DFT results

We ran r²SCAN on MgHg₃SSe₃ (P3m1) and found that its C33 is 81.89 GPa, its C44 is 11.63 GPa, its Poisson's ratio from the Hill-averaged bulk and shear moduli is 0.374, its v_L (polycrystal) is 3.243 km s⁻¹, its S-wave velocity of the polycrystalline material is 1.455 km s⁻¹ and its Debye temperature from elastic constants is 160.8 K.
When Pd₄Ni₄Si₃Ge (I4mm) is calculated with PET-OMat-S (machine-learned potential), the ΔE_f is -0.60 eV per atom.